Compound & Space group & Case & Theory & Remark & Result \\
\hline
intermetallic AuZn$_2$Ga & P4/mmm & - & HISS & doubtful & average v$_F$ 12.52 10⁵ m/s \\
SrHfP$_2$ (strontium hafnium phosphide) & R-3m & - & PET-MAD-S 1.6 (machine-learned potential) & - & frequency of the lowest Γ-point optical mode (negative values denote imaginary frequencies) 104.1 cm⁻¹ \\
AgBa2ReO6 & Fm-3m & - & PBEsol & - & isotropic shear modulus μ (Hill approximation) 24.46 GPa; Young's modulus E in the Hill approximation 68.20 GPa; elastic constant C$_{11}$ 152.4 GPa; elastic constant C$_{12}$ 85.01 GPa; elastic constant C$_{44}$ 19.71 GPa; isotropic Poisson ratio (VRH) 0.394 \\
CsInTe$_2$ (cesium indium telluride) & I-4m2 & - & MACE-MPA-0 (machine-learned potential) & - & E$_f$ -0.7 eV per atom \\
AlSiO$_3$ & P-31m & - & r2SCAN & - & E$_f$ -2.9 eV per atom \\
TlRhF6 & R-3 & - & HSE06 & - & mean atomic volume 14 Å³/atom \\
Ga$_4$AlPAs$_4$ & R3m & - & HSE06 & - & calculated energy gap 1.5 eV \\
InSc2Al2N5 & Imm2 & - & PET-OMAD-S (machine-learned potential) & - & E$_f$ -1.2 eV per atom \\
stannite-type Cu$_2$ZnSiTe$_4$ & - & +1.2% biaxial strain in the (100) plane & PBEsol & - & frequency of the lowest Γ-point optical mode (negative values denote imaginary frequencies) 53.05 cm⁻¹ \\
intermetallic TiTa$_2$W$_5$ & I4/mmm & - & r2SCAN+SOC & - & E$_f$ 0.0 eV per atom \\
LuAg2In & I4/mmm & - & LDA+U & - & mean atomic volume 19 Å³/atom \\
LiMgBO3 & P-1 & on the lattice of LiCdBO3 & PBEsol & - & ε(0) 10 \\
RbAuC$_2$ (rubidium gold carbide) & P4/mmm & - & r2SCAN & - & mean atomic volume 26 Å³/atom \\
CsCdYF$_6$ (cesium cadmium yttrium fluoride) & P312 & - & PBEsol & - & calculated energy gap 5.2 eV \\
BaPtF$_6$ (barium platinum fluoride) & R-3m & - & r2SCAN & - & mean atomic volume 15 Å³/atom \\
W$_2$V$_2$Ge$_3$Si$_5$ & P4mm & - & PBEsol & - & E$_f$ -0.3 eV per atom \\